DFT results

PBE+D3 run on KIO3 [P1] finished: E_f = -0.86 eV atom⁻¹; vs experimental value: formation enthalpy -501.4 kJ/mol (298 K)